Simulation summary

At the DFT (PBEsol) level, AlNiY<sub>2</sub>O<sub>6</sub> (space group R-3, no. 148) ((0001) in-plane biaxial strain of +2%) shows a lattice strain Δd/d<sub>0</sub> of the (0001) planes of -1.488 %.

At the DFT (PBEsol) level, Sn<sub>3</sub>PtP<sub>2</sub> (space group P1, no. 1) ((001) in-plane biaxial strain of -2.4%) shows a longest Sn–X distance (X = first-shell neighbor) of 2.802 Å and a lattice strain Δd/d<sub>0</sub> of the (001) planes of 2.495 %.

At the PBE+D3(BJ) level, SnSSe (space group C2/m, no. 12) (+1% uniaxial strain parallel to [010]) shows a strain energy of 0.675 meV atom⁻¹ and a uniaxial stress (tension positive) of 0.966 GPa.

At the DFT (PBEsol) level, SnZn<sub>2</sub>SiO<sub>6</sub> (space group R3, no. 146) (in the unit cell of Zn<sub>2</sub>SnGeO<sub>6</sub>) shows a computed minimum direct band gap of 1.523 eV.

At the GW (G₀W₀@PBE) level, PtTiS<sub>4</sub> (space group P2/m, no. 10) (in the unit cell of HfPtS<sub>4</sub>) shows a computed minimum direct band gap of 1.425 eV.

According to GW (G₀W₀@PBE), ZrOS (space group P-4m2, no. 115) (pressurized to 5 GPa) has a computed E<sub>gap</sub> of 2.03 eV.

At the PET-MAD-S 1.6 (machine-learned potential) level, BiZn<sub>2</sub> (space group I4<sub>1</sub>/amd, no. 141) shows a heat of formation of 0.20 eV atom⁻¹.

At the rigid-ion Morse (force field) level, SnGe2SiO8 (space group Imm2) (at 4 GPa) shows a mean atomic volume of 9.6 A^3/atom.